Computed values

* Ag5Se (P-62m): DFT (r2SCAN) bare plasma frequency ω_pl 3.91 eV, root mean square (RMS) electron velocity on the Fermi surface 7.90 ×10⁵ m/s, ρ·λ 25.7 ×10⁻¹⁶ Ω m², ω_p,min 3.39 eV, largest principal value of ω_p 4.78 eV, product of bulk resistivity and mean free path (ρ_0λ) along the optimal axis 16.8 ×10⁻¹⁶ Ω m²